Task: estimate the rev-vdW-DF2 result for an ordered monolayer of the thiol C11H22S (R-SH → RS* + ½ H2, R = undec-10-enyl) on clean NiAl(110) surface (3.46 molecules per nm², 2 per cell) (remark: this kind of calculation missed its lab check; such tilts were far too large).
Answer: mean tilt of the tails from the surface normal 54.5 degrees

Q: What does r²SCAN give for an O atom (bonded to 1 Ga and 3 Zn; 2.43 Å from the defect) at an O vacancy holding one H (charge -1; as H on metal; the missing O was bonded to 1 Ga and 3 Zn; nearest metals Zn at 1.8 Å, Zn at 1.9 Å, Ga at 2.3 Å, Zn at 2.4 Å and Zn at 3.3 Å) in amorphous Ga-Zn oxide (Ga:Zn = 1:2) (remark: such values missed their lab check; a learned potential made the glass; metals trap two of the electrons, and in HSE06 such forms are almost never as stable as charge +1; includes a lasting rearrangement of the glass)?
A: The quadrupole coupling C_Q of ¹⁷O is -2.93 MHz and the field-gradient asymmetry η is 0.06.

Task: estimate the RPBE result for diffusion of the Cu self-interstitial along the coincidence interface of Al-terminated θ-CuAl2(001) with N-terminated WC-type TaN(0001) (matched at 3:15 surface cells, rotated by 15°, TaN strained by 0.1% and -3.7%) (remark: the same calculation in r2SCAN missed its lab check; an idealized interface).
Answer: migration barrier (along [010]) 1.08 eV, migration barrier (along [-100]) 1.08 eV, migration barrier in the easiest direction minus the bulk's 0.48 eV and migration barrier in the easiest direction minus the bulk's, plus the segregation energy -0.66 eV

Q: What does RPBE on r²SCAN geometries give for Ir migration by the vacancy mechanism in TiSi (Pnma) (on Si's site, paired with a vacancy of Si, axes b < c < a) (remark: not checked against measurements; an upper bound; activation energies built on it missed their lab check)?
A: The migration barrier (along [010]) is 2.78 eV, the upper bound on the migration barrier (in all three dimensions) is 3.01 eV and the top of the highest hop in which the guest moves (above the lowest guest-vacancy pair) is 2.74 eV.

Task: estimate the ωB97X-D3(BJ) result for the gas-phase protolysis InF3 + CH3CH2OH → In(CH3CH2O)F2 + HF.
Answer: In-O distance (new bond in the first product) 1.95 Å, In-O Mayer bond order (new bond in the first product) 1.02, Hirshfeld charge on the In in the first product 0.89 e, H-F distance (new bond in the second product) 0.93 Å and H-F Mayer bond order (new bond in the second product) 0.97

Q: What does r²SCAN give for an In atom (bonded to 6 O; 3.93 Å from the defect) at interstitial H (charge -1; as H on metal; nearest metals Zn at 1.8 Å, In at 2.0 Å, Zn at 2.0 Å, Ga at 3.1 Å and Zn at 3.6 Å) in amorphous In-Ga-Zn oxide (In:Ga:Zn = 1:3:2) (remark: such values missed their lab check, which had only other elements; a learned potential made the glass; usually not the lowest form at this charge; includes a lasting rearrangement of the glass)?
A: The quadrupole coupling C_Q of ¹¹⁵In is 210 MHz and the field-gradient asymmetry η is 0.76.

Task: estimate the r²SCAN result for W at the coincidence interface of Rh(111) with β-Si3N4(0001) (one solute atom per 1.56 nm², matched at 25:3 surface cells, rotated by 30°, Si3N4 strained by 2% and 2%) (remark: not checked against measurements; an idealized interface, with no sites tried inside the Si3N4; the host has moments that may be an artifact; the fracture surfaces are metastable; includes a transfer of charge that parted faces wouldn't have).
Answer: free-surface segregation energy from a substitutional site in bulk Rh (negative if bound) (solute on the Si3N4 fracture surface) 2.81 eV

Q: What does r²SCAN molecular dynamics give for one impact of a neutral 25 eV Ar atom on α-quartz SiO2(0001) with 9.7 geminal silanols/nm² and 5.6 added HCl/nm² (incident along the normal, aimed at a point 0.1 Å from the highest Si atom, on a line that passes 1.22 Å from Cl 0.6 Å above the top and 0.10 Å from Si 1.1 Å below the top, slab at 0 K) (remark: the total energy wasn't well conserved; one trajectory, not a mean)?
A: The greatest recoil energy of any of the slab's Si atoms is 1.73 eV, the greatest recoil energy of any of the slab's O atoms is 4.73 eV, the greatest recoil energy of any of the slab's H atoms is 0.52 eV and the greatest recoil energy of any of the slab's Cl atoms is 9.59 eV.

Task: estimate the r²SCAN+rVV10 on r²SCAN geometries result for cleavage on the (01-12) plane of WC (P-6m2) (WC-type structure, cut between atomic planes 0.41 Å apart, with C outermost on one side and W on the other) (remark: not checked against measurements; r2SCAN probably overstates the clean faces' magnetism).
Answer: relaxed work of separation (both faces together, in the 1×1 cell) 9.29 J/m², rigid work of separation (both faces together, unrelaxed) 11.53 J/m² and peak traction (in rigid separation, estimated at r2SCAN's peak opening) 85.3 GPa

Q: What does r²SCAN+rVV10 give for a surface Ge atom (bonded to 3 Ge, and to Ta of the adsorbate; 0.2 Å below the adsorbate-free surface's top heavy atom) beside the adsorbed product of the step Ta(NMe2)5 → Ta(NMe2)4* + NMe2* on unpassivated germanium (100) in the p(2×2) tilted-dimer structure (coverage 0.78 per nm²) (remark: the product may have lower forms)?
A: The shortest bond length Ge-Ge is 2.50 Å, the longest bond length Ge-Ge is 2.62 Å and the bond length Ge-Ta (to the adsorbate) is 2.78 Å.

Q: What does r²SCAN give for a Zn atom (with a share of the trapped electrons; neighbours O at 1.94, 2.04 and 2.06 Å; nearest metal Zn at 2.44 Å; 4.71 Å from the defect) at interstitial H (charge -1; as a hydroxyl; nearest metals Zn at 2.6 Å, In at 2.6 Å, In at 2.9 Å, In at 2.9 Å and In at 3.0 Å) in amorphous phase of In-Ga-Zn-O with 2:1:2 cation stoichiometry (remark: a learned potential made the glass; it may ionize in a larger cell; metals trap two of the electrons, and in HSE06 such forms are almost never as stable as charge +1)?
A: The gain of s electrons in the atom's sphere (relative to the same atom without the defect) is 0.11.

Q: What does PBE0-D3(BJ)/SMD//B3LYP-D4 give for the aqueous cleavage of the Si-O bond of Si(OH)3-OSO2OH (a cluster model of SiO2 in sulfuric acid) by H2PO4⁻ (3 further explicit waters, etchant at 1 mol/L, associative path) (remark: this method missed its lab check; the change with temperature is unreliable)?
A: The log10 of the Eyring rate per bond in s⁻¹ (80 °C, 1 mol/L of etchant) is 8.1 and the log10 of the Eyring rate per bond in s⁻¹ (160 °C, 1 mol/L of etchant) is 9.0.